First-principles data

Crystal & Space group & System & Functional & WF [eV] \\
\hline
OsNi & P4/mmm, No. 123 & (1 0 2) slab, spin-unpolarized & DFT-r2SCAN & 5.08 \\